Computed values

formula; symmetry; method; result
YOBr; P4/nmm; optB86b-vdW; ΔEf -3.1 eV atom⁻¹
Ba2LuSbO6; Fm-3m; DFT (r2SCAN); magnetization M 0.0 Bohr magnetons per atom